Calculated properties

1. ZnO, Zn vacancy, charge +1, spin 3/2, about C3v symmetry, nucleus: Zn with 4 O at 1.96 to 1.98 Å, 4.84 Å from the atom with the most spin, mean of 6 alike: DD-PBE0 on HSE06 geometries Voronoi spin population of the atom 0.001 electrons
2. hydroxylated m-HfO2(-111) surface (OH coverage: 2.3 nm⁻² terminal, 2.3 nm⁻² bridging), band of the O-C stretch of CH3 bonded to O (mixed with the rock of CH3 bonded to O; the higher in wavenumber of 2 such; one mode per cell) at the reacting site after the step O-H* + Hf(OMe)4 → O-Hf(OMe)3* + MeOH, 1.3 nm² cell: DFT-PBEsol (remark: the product may have lower forms) mean bond length ⟨r⟩ of the stretching bonds 1.391 angstrom
3. B2H6 adsorbed on bare Si(100), with buckled dimers (p(2×2)), coverage 0.85 per nm², reacted: 1 of its B on 1 Si, 1 of its H on 1 Si, rearranged, and in the adsorbate 1 B-H bond opened: r2SCAN+rVV10 (remark: this method missed its lab check; other products may be lower) adsorption energy with surface reaction, referenced to the gas-phase molecule (exothermic negative) -1.28 eV
4. gas-phase reaction [MoCp(CO)3]2 → 2 MoCp(CO)3: r2SCAN-D4//PBE0-D3(BJ) (remark: not checked against measurements) enthalpy of dissociation at 298 K 165.4 kJ/mol
5. opening of the surface-bound cyclo[BBB] ring into an adsorbed BBB chain on the (321) face of molybdenum: harmonic transition-state theory on optB88-vdW//rev-vdW-DF2 (remark: the same calculation in rev-vdW-DF2 missed its lab check on barriers) log10 k_fwd (s⁻¹) at 200 °C 11.3, log10 k_fwd (s⁻¹) at 300 °C 11.6, log10 k_fwd (s⁻¹) at 400 °C 11.9, 300 °C reverse rate constant, log10(k/s⁻¹) 9.3
6. aqueous-phase scission of the silicon–oxygen bond in Si(OH)2F-OSiH3 (a molecular model for SiO2) by H2SO4, 3 further explicit waters, etchant at 1 mol/L, its parts already together, associative path: r2SCAN-D4/SMD//B3LYP-D4 (remark: this method missed its lab check) complexation free energy at 25 °C (reactant complex minus separated reactants) 18.8 kJ/mol, Gibbs energy of activation Δ‡G for TS1 measured from the isolated reactants (formation of the Si-O bond, 25 °C) 44.6 kJ/mol, G(first intermediate, adduct) − G(separated reactants) at 25 °C 40.8 kJ/mol, ΔG of TS2 vs. separated reactants (H transfer, 25 °C) 61.3 kJ/mol, relative Gibbs energy of the adduct INT2 (25 °C, separated reactants as zero) 65.4 kJ/mol, Gibbs energy ΔG of the Si–O bond-breaking transition state TS3 at 25 °C referenced to infinitely separated reactants 67.2 kJ/mol
7. substitutional Si on Ti sites at the (011) twin boundary of C54-TiSi2, one antisite atom per 1.13 nm², with a the shortest axis and c the longest: DFT-PBEsol (remark: not checked against measurements; the fracture surfaces are metastable) embrittling potency per antisite atom in the Rice-Wang model, in the sign convention negative = embrittler and positive = cohesion enhancer, for the most stable site on either fracture surface -2.53 eV
8. wurtzite AlN (P63mc), B on Al's site next to Si on Al's site, in its lowest form at each charge: DFT-HSE06 (remark: a charge isn't stable at this strain; not checked against measurements) strain-induced shift in formation energy under -2% in-plane biaxial strain on (001), charge state q = 0 -295 meV
9. bare TiN(100), reaction MoF6 → MoF5* + F* at a full inhibitor layer of bis(dimethylamino)dimethylsilane (bound by SiMe2(NMe2)2 → SiC4H12N* + C2H6N*; 1.1 per nm²), less one molecule per cell,, 1.78 nm² cell: optB88-vdW//r2SCAN+rVV10 (remark: not checked against measurements; a higher saddle may lie on the way) saddle-point energy relative to the isolated reactants -4.33 eV, surface reaction barrier starting from the adsorbed state 0.56 eV, TS energy on the inhibited surface relative to that on the uninhibited surface, each at its best site -0.37 eV
10. bare (110) face of tungsten, reaction HfCp2Me2 → Hf(C5H5)2Me* + Me* (HfCp2Me2 = bis(cyclopentadienyl)dimethylhafnium), 1.13 nm² cell: r2SCAN+rVV10 lower bound on the imaginary frequency along the reaction coordinate at the transition state 61 1/cm, zero-point vibrational energy (ZPVE) correction to the transition-state energy vs separated reactants -0.18 eV
11. cubic NiAl (No. 221), N atoms dispersed at random in the lattice interstices, 6.1 per 100 lattice sites, atoms at rest, averaged over directions: PBEsol + Kubo-Greenwood (remark: not checked against measurements) residual resistivity ρ0 84.2 μΩ-cm, ρ_res/c (c = defect concentration) 14 μΩ cm per % of sites
12. gaseous WOF⁻, triplet, anion of: fluorooxotungsten: PBE0-D3(BJ)//ωB97X-D3(BJ) (remark: the singlet is spin-contaminated, so the true gap is probably about twice this; a ground state's spin is unsure) triplet-to-singlet electronic energy change 0.26 eV